Calculated properties

When GeAs2Te4 (space group R3m) (R3m order with 20% unlike pairs) is calculated with rev-vdW-DF2, the ΔE relative to the R$\bar{3}$m ordered structure (40% unlike pairs) is -2.966 meV per atom.
When rhombohedral Pb$_4$S$_2$SeTe (space group No. 166) (ordered R$\bar{3}$m structure with 20% unlike-atom pairs) is calculated with HSE (remark: doubtful: it includes the strain energy of another functional's geometry), the ΔE relative to the R$\bar{3}$m ordered structure (40% unlike pairs) is -0.474 meV per atom.
We ran PET-OMat-S (machine-learned potential) on rhombohedral SrBi$_2$S$_4$ (space group No. 160) (ordered R3m structure with 20% unlike-atom pairs) (remark: doubtful: it includes the strain energy of another functional's geometry) and found that its ΔE relative to the R$\bar{3}$m ordered structure (40% unlike pairs) is 183.7 meV per atom.